Calculated properties

formula, space group, method, maximum PM-phase persistent d-shell moment [Bohr magnetons], largest instantaneous d-electron local moment [Bohr magnetons], effective mass enhancement
La2Ni2I, P-6m2, PBEsol+DMFT, 0.118, 1.020, 1.234